First-principles data

## fcc Cu(111) grown on 3C-Ag(111)
r2SCAN+rVV10 results
work of interfacial separation: 2.64 J/m²
minimum distance across the interface d<sub>min</sub>: 2.50 Å
contact potential across the interface: 0.44 eV